Calculated properties

SiGe$_{5}$C$_{2}$ (P3m1) was studied in vdW-DF, where its volume equals 18.9 Å3/atom.
Within PET-MAD-S 1.6 (machine-learned potential), SrBPF$_{10}$ (P$\bar{6}$2m) is found to have a volume of 13.1 Å3/atom.
Within MACE-MPA-0+D3(BJ) (machine-learned potential), P$_{2}$TeO$_{8}$ (Pnnm) (relaxed from P21/c) is found to have a ΔE relative to Pnnm of 0.00 meV per atom.
Sc$_{2}$GeSiO$_{7}$ (Cm) (+1.6% (001) biaxial strain) was studied in r2SCAN+rVV10, where its electron effective mass equals 2.07 m0.
Within GGA-PBE, ZrWN$_{2}$ (P4/mmm) is found to have an a-axis length of 3.158 angstrom, a lattice parameter c of 4.466 angstrom, a density ρ of 11.30 g/cm^3 and an average distance from each atom to its closest neighbor of 2.233 angstrom.
TiMo$_{3}$N$_{4}$ (P$\bar{6}$m2) (+0.75% (0001) biaxial strain) was studied in PET-OMat-S (machine-learned potential), where its strain energy equals 2.202 meV per atom and its average in-plane stress (tensile positive) equals 4.617 GPa.
SnGeC$_{14}$ (P$\bar{4}$m2) (under 16 GPa pressure) was studied in PBE0@PBE, where its computed minimum vertical band gap equals 3.516 eV.
Within GGA-PBEsol, GaB$_{3}$As$_{3}$Sb (Pmm2) is found to have a density ρ of 5.557 g/cm^3, an average distance from each atom to its closest neighbor of 2.173 angstrom, an a-axis length of 3.590 angstrom, a b lattice parameter of 3.597 angstrom, a lattice parameter c of 10.38 angstrom and a mean B-site bond distance (CN = 4) of 2.168 angstrom.